the reaction CH3CH(CH3)OH* → CH3CH(CH3)O* + H* on Ru(0001) precovered with 2.9 PF3 per nm², 1.02 nm² cell / rev-vdW-DF2 (remark: this method missed its lab check on clean surfaces' barriers; any barrier to entering the layer is left out) / energy of the transition state relative to the gas-phase reactant: -0.30 eV
reaction CH3CH(CH3)OH* → CH3CH(CH3)O* + H* on Mo(110) with 1.1 toluene per nm² preadsorbed, 1.75 nm² cell / r2SCAN+rVV10//rev-vdW-DF2 (remark: the same calculation in rev-vdW-DF2 missed its lab check on clean surfaces' barriers; any barrier to entering the layer is left out) / energy of the transition state relative to the gas-phase reactant: -0.81 eV